Calculated properties

* Ge5Se3Sn2Te4 (Cm), (100) in-plane biaxial strain of +2%: r2SCAN longest distance from Ge to its first shell of neighbours 3.684 Å, strain normal to the (100) plane -0.131 %
* Ge2InTe3 (Immm), (001) in-plane biaxial strain of +1.5%: r2SCAN longest distance from Ge to its first shell of neighbours 3.050 Å, strain normal to the (001) plane -1.299 %